{"compound": "diamond cubic Si", "space_group": "Fd-3m", "system": "S_Si-C_Si, charge +1, spin 1/2, about C3v symmetry, nucleus: Si with 4 Si at 2.35 to 2.37 Å, 3.37 Å from the atom with the most spin, mean of 3 alike", "method": "r²SCAN on HSE06 geometries", "remark": "sensitive to the k-mesh; rough, as it's sensitive to the k-mesh; the isotropic part lacks core polarization", "isotropic ²⁹Si hyperfine parameter A_iso [MHz]": -34.7, "axial component b of the ²⁹Si hyperfine tensor (A∥ = a + 2b) [MHz]": -6.18}